DFT results

- C10H10N4O8U in P-1: r2SCAN+rVV10 shifted to the HSE06 gap index of refraction at 589 nm for light polarized 41° from the c-axis 1.58, n (λ = 589 nm, E at 48° to b) 1.84, principal refractive index at 589 nm (40° from a) 1.87
- Sr2GaRuO6 in C2/m: r2SCAN meta-GGA m_e* (DOS) 2.5 mₑ, N_C (300 K) 1e+20 cm^-3, gap to the next-higher conduction band in the same spin channel 0.33 eV, hole eff. mass 2.5 mₑ, m*_DOS,h 3.0 mₑ, 300 K effective density of valence-band states N_V 1.3e+20 cm^-3
- orthorhombic vanadium(III) oxide bromide (VOBr) in No. 59: r2SCAN+U+rVV10 band gap pressure coefficient -12.0 meV/GPa, computed ∂E_g/∂(ln V) 0.40 eV, computed logarithmic volume derivative of the minimum direct bandgap 0.14 eV, logarithmic volume derivative of the magnetic moment 0.05, K 33.1 GPa
- bcc quicksilver: r2SCAN meta-GGA (remark: metallic, and in good metals electrons carry most of the heat) Pugh ratio (K/G) 5.77, v_l 1.37 km s⁻¹, v_t 0.51 km s⁻¹, average sound speed v_avg 0.58 km s⁻¹, Debye temperature θ_D 58 K, κ_ph,min 0.15 W/mK; vs measured: Hg (solid): Debye temperature = 71.9 K (mostly from low-temperature calorimetry); Hg (solid, R-3m): longitudinal speed of sound = 1.7 km/s (solid, probably near melting point)